Mg2IrAl3 [P63/mmc] | r²SCAN | bulk elastic modulus: 108 GPa
Zr$_4$SiC$_2$ [Cmcm] | r²SCAN | bulk elastic modulus: 168 GPa
monoclinic aluminium niobate [C2/m] | r²SCAN | bulk elastic modulus: 179 GPa
Ca-Ir-Pd-Al compound Ca$_2$IrPdAl$_4$ [Amm2] | r²SCAN | bulk elastic modulus: 61 GPa
LaY2 [P-3m1] | r²SCAN | bulk elastic modulus: 33 GPa
bismuth magnesium iridium oxide (Bi$_2$MgIrO$_6$) [P2$_1$/c] | r²SCAN | bulk elastic modulus: 106 GPa
niobium oxide dibromide [C2] | r²SCAN+rVV10 | bulk elastic modulus: 33 GPa
La$_2$NHTe [I$\bar{4}$m2] | r²SCAN | bulk elastic modulus: 66 GPa
strontium gadolinium oxide (Sr$_3$Gd$_4$O$_9$) [R3] | r²SCAN | bulk elastic modulus: 113 GPa
rhenium ditelluride [P$\bar{1}$] | r²SCAN+rVV10 | bulk elastic modulus: 44 GPa
SrCu2GeSi [I4mm] | r²SCAN | bulk elastic modulus: 86 GPa
cobalt ruthenium phosphide (CoRuP$_4$) [P2/m] | r²SCAN | bulk elastic modulus: 185 GPa